Task: estimate the r²SCAN result for wurtzite AlN with Ca on 8.33% of the cation sites and Hf on 8.33% of the cation sites ((0001) film at -3% biaxial strain, one quasi-random Al40Ca4Hf4N48 cell) (remark: not checked against measurements).
Answer: static relative permittivity εr normal to c at constant strain 8.44 and static dielectric constant along c at fixed strain 10.33

Task: estimate the r2SCAN+rVV10 result for HBr/a-HfO2 with 6.7 surface OH groups per nm² (0.84 intact molecules per nm²) (remark: one small patch, and a learned potential made the glass; at best metastable, as a reacted form is lower in r2SCAN+rVV10).
Answer: surface deformation energy 0.02 eV, E(adsorbate in adsorbed geometry) − E(relaxed free adsorbate) 0.00 eV, interaction term of the adsorption energy, with adsorbate and surface in their deformed geometries -0.46 eV, dispersion component of the adsorption energy from the nonlocal correlation functional -0.21 eV, ΔE_ZPE on adsorption 0.03 eV and top harmonic vibrational wavenumber of the adsorbate 2597 cm⁻¹

Task: estimate the r2SCAN+rVV10 result for the reaction As-As + H2O → As-OH + H-As of one molecule with one As-As bond in amorphous-phase As2Se3 (at one 2.57 Å bond picked for a low transition state and for a low product, with the attacked As bonded to 2 Se and 1 As, and the leaving As to 2 Se and 1 As at angles of 97° and 98° to the bond, in the product) (remark: a learned potential made the glass).
Answer: interatomic distance between the attacked and leaving arsenic atoms 4.01 Å, r(As_attacked–O_molecule) 1.82 Å, separation between the incoming molecule's O and the transferred H 4.41 Å and distance between the leaving As and the transferred H 1.53 Å

Task: estimate the r²SCAN result for yttrium-doped wurtzite GaN (25% of cation sites) (zero stress, one Ga36Y12N48 SQS supercell, coherent switching path through the planar layered-hexagonal structure) (remark: the same calculation in r2SCAN+rVV10 missed its lab check; real films switch at far lower fields).
Answer: intrinsic coercive field from the maximum slope of the switching path, forward 28.1 MV/cm and theoretical intrinsic coercivity from the steepest slope of the polarization-reversal path, backward 26.0 MV/cm

Q: What does scalar-relativistic r2SCAN give for the V–Cd pair (neutral atoms, isolated) (lowest-energy electronic solution found)?
A: The energy of the HOMO with the atoms 0.6 Å apart is -2.73 eV, the energy of the HOMO with the atoms 0.7 Å apart is -3.73 eV, the energy of the HOMO with the atoms 0.8 Å apart is -3.27 eV, the energy of the HOMO with the atoms 0.9 Å apart is -3.41 eV, the energy of the HOMO with the atoms 1 Å apart is -3.76 eV and the energy of the HOMO with the atoms 1.1 Å apart is -4.03 eV.

Task: estimate the r²SCAN result for O on Si's site in diamond cubic Si [Fd-3m] (charge +1, C2v symmetry, local vibrational mode: the highest of 2, an asymmetric Si-O-Si stretch).
Answer: harmonic ¹⁶O → ¹⁸O isotope shift for the defect O atom -34.7 cm⁻¹

Q: What does HSE06 on r2SCAN geometries give for an O atom (bonded to 1 In, 1 Ga and 1 Zn; 3.92 Å from the defect) at interstitial H (charge -1; as a hydroxyl; nearest metals Zn at 2.3 Å, Zn at 2.3 Å, Zn at 2.5 Å, In at 2.7 Å and In at 3.1 Å) in In-Ga-Zn oxide (amorphous, 4:2:3 metal atomic ratio) (remark: such values missed their lab check; a learned potential made the glass; it may ionize in a larger cell; metals trap two of the electrons, and in HSE06 such forms are almost never as stable as charge +1)?
A: The ¹⁷O NMR quadrupolar coupling parameter C_Q is 4.55 MHz.

Task: estimate the optB88-vdW//rev-vdW-DF2 result for the reaction Ir(Me-amd)(CO)2* → Ir(CH3NC(CH3)NCH2)(CO)2* + H* on Al/Ir-terminated IrAl(110) (Me-amd: N,N'-dimethylacetamidinate) (remark: this method puts whole depositions too far uphill).
Answer: surface reaction energy ΔE, each adsorbate in its own cell 0.03 eV

Task: estimate the PBEsol ΔSCF on r2SCAN+rVV10 geometries result for a C atom (bonded to F and 2 C, and to 2 Co of the surface) of intact adsorbed hexafluorobutadiene on bare Co(0001) slab (coverage 1.19 × 10¹⁴ cm⁻²) (remark: not checked against measurements).
Answer: core-level C 1s binding-energy shift (relative to C bonded to 2 C and F in gaseous C4F6, after adding the adsorbate-free surface's work function) -2.43 eV

Q: What does r²SCAN give for shear displacement of 1/3[2-1-10] across the (0001) slip plane in ruthenium (Ru) [#194] (remark: not checked against measurements)?
A: The unstable stacking fault energy γ_usf with relaxation only normal to the slip plane is 1547 mJ/m², the fraction of the full slip at which the generalized stacking fault energy peaks, relaxed only along the normal is 0.5 and the τ_max (relaxed only along the normal) is 22.88 GPa.

Q: What does HSE06-D3(BJ)//r2SCAN+rVV10 give for the etch step (*N)2SiF2 + H2O(g) → (*N)SiF2(OH) + *NH (H2O breaking the Si-N back bond; once the site has reacted with 1 HF; the site also has a dative bond to *NH) on Si3N4 (amorphous, surface NH2: 4.3 nm⁻², surface NH: 4.3 nm⁻²) (at the Si that starts bonded to F at 1.64, F at 1.68, N at 1.86, N at 1.96 and N at 1.97 Å, whose 1.96 Å bond breaks, 1.16 nm² cell) (remark: one patch of a glass that a learned potential made; one site of one small amorphous model; the saddle covers only a later part of the step; the surface is metastable, as it has a lower form)?
A: The computed transition-state bandgap of the thin slab with surface states is 4.22 eV.

Q: What does LAK ΔSCF on r2SCAN geometries give for an In atom (with a share of the trapped electrons; neighbours O at 2.15, 2.15, 2.27 and 2.45 Å; nearest metal In at 2.97 Å; 3.25 Å from the defect) at interstitial H (charge -1; as a hydroxyl; nearest metals Ga at 2.4 Å, In at 2.6 Å, In at 2.7 Å, Ga at 2.7 Å and Ga at 2.9 Å) in low-density amorphous InGaZnO4 (5.53 g/cm³) (remark: not checked against measurements; a learned potential made the glass; metals trap two of the electrons, and in HSE06 such forms are almost never as stable as charge +1; without the cell's charged background, about 0.2 eV higher per unit of positive charge)?
A: The XPS chemical shift ΔEb of the In 3d level relative to its mean in the defect-free film is -0.58 eV.

Q: What does scalar-relativistic CCSD(T) give for the Nb–La pair (neutral atoms, isolated) (lowest-energy spin-unrestricted solution found) (remark: unlike r2SCAN's)?
A: The N↑ − N↓ at 1.2 Å separation is 0.00, the N↑ − N↓ at 1.4 Å separation is 2, the N↑ − N↓ at 1.5 Å separation is 2, the N↑ − N↓ at 1.6 Å separation is 2 and the N↑ − N↓ at 1.8 Å separation is 2.

Q: What does r²SCAN give for Si on Al's site next to a vacancy of Al in wurtzite AlN [P63mc] (in its lowest form at each charge) (remark: not checked against measurements)?
A: The P_min (q = -2, EF at VBM), lowest principal value of the elastic dipole tensor Pij (P > 0 for expansion) is -13.5 eV, the middle principal elastic dipole moment at charge -2, Fermi level at VBM (sign convention: positive expands the crystal) is 9.9 eV and the largest principal value of the elastic dipole tensor in charge state -2 with the Fermi level at the VBM (positive for lattice expansion) is 12.8 eV.

Q: What does RPBE//rev-vdW-DF2 give for the reaction CH3CH2CH3* → CH3CH2CH2* + H* on N/Ti-terminated TiN(100) (remark: the reactant is unbound in this method, so this means little)?
A: The Ea from the adsorbed reactant is 1.77 eV.

Task: estimate the r2SCAN ΔSCF on r2SCAN+rVV10 geometries result for a surface Al atom (bonded to 6 Ni and 3 Al, and to O and C of the adsorbate; 0.1 Å above the adsorbate-free surface's top heavy atom; one of 2 alike) beside intact adsorbed Mo(CO)6 on pristine NiAl(110) (coverage 1.08 × 10¹⁴ cm⁻²) (remark: its lab check passed, but had no case like this; its calibration, in a metal, may not carry over; at best metastable, as a reacted form is lower).
Answer: Al 2p3/2 core-electron binding energy (CEBE) from EF on a scale anchored to one measured line 73.01 eV

Q: What does RPBE ΔSCF on r2SCAN+rVV10 geometries give for a surface Al atom (bonded to 6 Ru and 3 Al, and to O of the adsorbate; level with the adsorbate-free surface's top heavy atom) beside adsorbed atomic O on pristine RuAl(110) (coverage 1.00 × 10¹⁴ cm⁻²) (remark: its lab check passed, but had no case like this)?
A: The Al 2p3/2 core-level shift with respect to the substrate line is 0.37 eV.

Task: estimate the scalar-relativistic LDA result for the B–Si pair (neutral atoms, isolated) (state: lowest found, energy reference: free atoms) (remark: not checked against measurements).
Answer: interaction potential at an internuclear distance of 0.3 Å 790.4 eV, interaction potential at an internuclear distance of 0.35 Å 558.1 eV, interaction potential at an internuclear distance of 0.4 Å 400.1 eV, interaction potential at an internuclear distance of 0.45 Å 291.2 eV, interaction potential at an internuclear distance of 0.5 Å 215.3 eV and interaction potential at an internuclear distance of 0.6 Å 123.9 eV

Q: What does PBEsol + Boltzmann transport with electron-phonon scattering give for AlB2-type yttrium diboride (remark: the same calculation in r2SCAN missed its lab check)?
A: The phonon-limited electrical resistivity along a at 295 K is 11.7 μΩ cm, the ρc(295 K), phonon-limited is 14.2 μΩ cm, the electron-phonon resistivity ρe-ph at 295 K (inverse of the orientationally averaged conductivity) is 12.4 μΩ cm and the EMFP at 295 K (ρλ product / phonon-limited resistivity) is 9.09 nm.

Q: What does r²SCAN give for an O atom (bonded to 4 In; 3.20 Å from the defect) at an O vacancy holding one H (charge +1; as H on metal; the missing O was bonded to 3 In and 1 Ga; nearest metals In at 2.1 Å, In at 2.4 Å, In at 2.5 Å, Ga at 3.2 Å and Ga at 3.4 Å) in a-In-Ga-O (cation ratio In:Ga = 3:1) (remark: not checked against measurements; a learned potential made the glass; includes a lasting rearrangement of the glass; without the cell's charged background, about 0.2 eV higher per unit of positive charge; with the core hole its sign may differ)?
A: The initial-state ΔBE(O 1s) vs. the O mean in the defect-free film is -0.13 eV and the O 1s BE shift (initial state only, same atom, defective minus pristine) is 0.07 eV.

Q: What does r2SCAN+rVV10 give for Y-doped SrTiO3 perovskite with 1 Y on Ti sites and 1 interstitial hydrogen per 8 f.u. (lowest-energy configuration found, zero stress, space group P1, pseudocubic axes with a ≤ b ≤ c) (remark: not checked against measurements)?
A: The unit cell parameter a is 3.898 Å, the cell length b is 3.934 Å, the c is 4.055 Å, the V per formula unit is 62.19 Å^3, the average bond angle at anions shared by neighboring octahedra is 164.8 ° and the largest cell-angle deviation Δθ_max from 90° is 0.2 °.

Q: What does r2SCAN+rVV10 give for a top Ga atom (originally bonded to 5 F) carrying 1 C2H5 (the surface has 1 F fewer) on (01-12) GaF3 at the fivefold site (in-plane supercell area: 2.01 nm2) (remark: a state may be metastable)?
A: The Bader net atomic charge (NAC) of Ga is 1.92 e, the total ligand charge by Bader partitioning is -0.27 e, the Ga atom outward displacement is 0.44 Å, the minimum Ga-surface bond length is 1.93 Å and the remaining surface coordination of the Ga atom, ligands excluded is 5.

Q: What does LAK + defect scattering theory give for a C interstitial defect in ditantalum silicide (Ta2Si) [#140] (remark: not checked against measurements; spin-orbit coupling would change it)?
A: The direction-averaged residual resistivity per atomic percent in the dilute limit is 32.4 μΩ cm per at.%.

Task: estimate the LDA result for HfO2:Ti (Pca2₁, Ti on 6.25% of cation sites) ((111) layer biaxially strained by +2%, one Hf30Ti2O64 quasirandom cell, no configurational averaging) (remark: not checked against measurements).
Answer: a lattice parameter 5.224 Å, b-axis length 4.996 Å and lattice parameter c 5.010 Å